| Compound | Symmetry | Case | Theory | Remark | Result |
|---|---|---|---|---|---|
| ZrSiO4 | I41/amd | F on O's site next to a vacancy of Si, charge 0, spin 1/2, about Cs symmetry | r2SCAN on HSE06 geometries | - | N↑ − N↓ summed over all F atoms 0.00 electrons; N↑ − N↓ summed over all O atoms 1.02 electrons; N↑ − N↓ summed over all Si atoms 0.00 electrons; N↑ − N↓ summed over all Zr atoms -0.02 electrons |
| hexagonal La₂O₃ | P3̄m1, trigonal | F(O)–N(O) pair, charge -1, spin 1/2, on the O site with 6 La at a mean 2.73 Å and the O site with 4 La at a mean 2.39 Å, about Cs symmetry | r2SCAN on HSE06 geometries | this charge is never the stable one; the defect's images may have set the spin's place | N↑ − N↓ summed over all F atoms 0.01 electrons; N↑ − N↓ summed over all La atoms 0.54 electrons; N↑ − N↓ summed over all N atoms 0.06 electrons; N↑ − N↓ summed over all O atoms 0.39 electrons |